Calculated properties

formula  system  method  remark  result
a Si dangling bond (backed by three N) near the interface of Si3N4 on the polar faces of GaN  5.1 Å into the amorphous Si3N4 from interface 2, the N face, (000-1), of GaN against Si3N4  HISS  one site in one model; the same calculation in HSE06 missed its lab check  +1/0 CTL relative to the GaN VBM 1.92 eV
O vacancy with added H near the interface of SiO2 on the polar faces of GaN  0.7 Å into amorphous SiO2 from interface 1 (Ga face, (0001), of GaN)  r2SCAN  one site in one model; a metastable level in HSE06; the same calculation in HSE06 missed its lab check  +1/0 CTL relative to the GaN VBM 2.13 eV
an N vacancy near the interface of Al2O3 on GaN(0001)  1.5 Å into the GaN from interface 1, the Ga face, (0001), of GaN against Al2O3, at a site bonded to 4 Ga  HSE06  one site in one model; a metastable level; the defect moves or rebonds away from this site; includes a wider rearrangement of the stack; this method missed its lab check  +2/+1 CTL relative to the GaN VBM 0.92 eV; CTL (+2/+1) depth below the GaN CBM 2.29 eV; defect level (+2/+1) above EV of a-Al2O3 1.33 eV; thermodynamic transition level (+2/+1), energy below the conduction band minimum of amorphous Al2O3 4.10 eV
vacant N site close to the coherent, pseudomorphic Al0.25Ga0.75N/GaN(0001) interface  in Al0.25Ga0.75N, 3.5 Å from interface 1 (GaN (0001), Ga face, against Al0.25Ga0.75N), 1 Al + 3 Ga neighbours  TASK  one site in one model; the same calculation in HSE06 missed its lab check  +3/+1 CTL relative to the GaN VBM 0.15 eV; +1/0 CTL relative to the GaN VBM 2.84 eV; 0/-1 CTL relative to the GaN VBM 3.01 eV